crystal & system & theory & remark & QCC C_Q for Zn-67 [MHz] \\
\hline
a-InGaZnO (In:Ga:Zn = 1:3:2) & Zn atom (bonded to 3 O at 1.82 to 1.97 Å), defect-free, melt-quenched sample 8 & HSE06 on r2SCAN geometries & such values missed their lab check; a learned potential made the glass & 47.1 \\